Calculated properties

* HfWMo2Si8 (No. 65), Vac_Si^{0} (next to 2 Hf, 1 Mo, 9 Si and 2 W), 24-atom cell, μi = μi(pure element): SOGGA (remark: doubtful: it includes the strain energy of another functional's geometry) E_f 3.33 eV
* Mg2CdO3 (No. 9), (010) face, film thickness 5.0 Å: DFT (PBEsol) calculated band gap Eg 1.87 eV
* AgIn3 (No. 221), Sn_In (10-fold site), 1/18 substitution: PET-OMat-S (machine-learned potential) ΔE_sub 0.10 eV
* PtTa2Te6 (No. 2): TM mean density of states in a window of roughly ±0.4 eV centred on EF 0.507 states/eV per atom
* CaRh2Ge2 (I4/mmm): HSE06 hybrid DFT (remark: doubtful: it includes the strain energy of another functional's geometry) ΔEf -0.96 eV atom⁻¹
* Ba4CaTe5 (R-3m), (11-20) surface, 9.6 Å film: HISS calculated Eg^dir 2.677 eV
* Y3Ag2Ga (No. 123): HSE06 hybrid DFT calculated band gap Eg 0.00 eV
* ordered Cd0.5Hg0.5S (No. 166), Au_Hg, 1/7 substitution: HSE06 hybrid DFT (remark: doubtful) net spin magnetization integrated over the cell 0.250 μ_B, largest atomic spin magnetic moment 0.028 μ_B
* ordered GaP0.5Sb0.5 (No. 156), (11-20) face, film thickness 10.2 Å: DFT-LDA electron affinity (EA) 4.21 eV
* reidite (zirconium(IV) silicate), K_Zr, 1/4 substitution: TASK net spin magnetization integrated over the cell 3 μ_B, largest atomic spin magnetic moment 0.438 μ_B
* Y5HfP6 (No. 12), (010) face, film thickness 5.9 Å: MACE-MPA-0 (machine-learned potential) surface formation energy 1.45 J/m2
* PdNi7 (No. 166): LDA (VWN) mean density of states in a window of roughly ±0.4 eV centred on EF 1.558 states/eV per atom, spin polarization near the Fermi level -61.76 %, largest atomic spin magnetic moment 0.685 μ_B